According to r2SCAN, a (102) slab of tetragonal LaYPd5Si2 [P4/mmm] has a work function of 3.93 eV.
At the r2SCAN+rVV10 level, monoclinic Y2Bi4S9 [C2/m] shows a formation energy of -1.06 eV per atom.
According to HSE06, Cs2SnF4 [Pnma] has a calculated least direct gap of 3.26 eV and a calculated band gap with spin-orbit coupling of 3.23 eV.
At the r2SCAN+rVV10 level, Sc2CuS [Cmcm] shows a calculated band gap of 0.00 eV.
According to r2SCAN, monoclinic Ca3Lu2O6 [C2/m] has a shear modulus of 68 GPa and a Young's modulus of 169 GPa.
According to HSE06, monoclinic BiAsO4 [P2_1/m] has a calculated band gap of 4.90 eV.
At the r2SCAN level, a (11-20) slab of rhombohedral Ti3Co4Ga [R-3m] (remark: on (11−20), O next to Ti, H to Co and Ti) shows a barrier to splitting adsorbed H2O in r2SCAN of 0.39 eV and a transition-state energy for splitting H2O in r2SCAN of -0.54 eV.
According to r2SCAN, AgNbO4 [P-1] has a formation energy of -1.63 eV per atom.
According to r2SCAN, a (010) slab of orthorhombic CdAlAsS [Pmn2_1] has a surface energy of 0.40 J/m².
At the r2SCAN level, a (011) slab of orthorhombic Ni2Pt9CuZn3Al [Pmmm] (remark: on the NiPt5ZnAl side of (011), with the saddle 0.11 eV below the gas) shows a barrier to splitting gaseous H2O in r2SCAN of 0.00 eV.
According to the study of adsorption in HSE06+D4 (starting from r2SCAN's structures), a (110) slab of tetragonal LiCuZnSiS4 [I-4] (slab: large) has an adsorption energy of CO by HSE06+D4 of -0.84 eV.
At the r2SCAN level, a (111) slab of cubic GaSi23 [Pm-3n] shows a surface energy of 1.05 J/m².
According to DD-RSH-CAM with spin-orbit coupling, orthorhombic CdIn2SiN4 [Pmn2_1] has a calculated excess of the least direct gap over the band gap by DD-RSH-CAM of 0.34 eV.
At the r2SCAN level, TiFeCo2 [P4/mmm] shows a shear modulus of 108 GPa and a Young's modulus of 271 GPa.
At the HSE06 level, monoclinic Na7O2(PO4) [P2_1] shows a calculated least direct gap of 3.67 eV.
According to r2SCAN, monoclinic Hf9Hg5C8 [C2/m] has an elongation of the equilibrium shape of 1.01, a flatness of the equilibrium shape of 8.33, a share of the equilibrium shape on its main form of face of 82 %, a mean surface energy of the equilibrium shape of 0.62 J/m² and a sphericity of the equilibrium shape of 0.47.
According to r2SCAN, a (100) slab of tetragonal Ru2Nb3O10 [P4_2/mnm] has a surface energy of 1.35 J/m².
At the r2SCAN level, a (310) slab of monoclinic Sc3C2 [C2/m] shows a work function of 3.37 eV.
According to r2SCAN+rVV10, monoclinic Mg5In6O8(PO4)4 [C2/m] has a density of 4.95 g/cm³ and a cohesive energy of 5.22 eV/atom.
According to r2SCAN, HfMo2O8 [R-3] has a calculated band gap of 4.06 eV.
According to r2SCAN+rVV10, cubic Na3Zn4InF12 [Im-3] has a formation energy of -2.65 eV per atom.
At the r2SCAN level, triclinic CdZn3In2Al2As4S4 [P1] shows a volume of 23.1 Å³ per atom.
At the r2SCAN level, monoclinic FeCoH [P2/m] shows a formation energy of 0.00 eV per atom.
According to r2SCAN+U, rhombohedral WMoO6 [R3] has a bulk modulus of 39 GPa.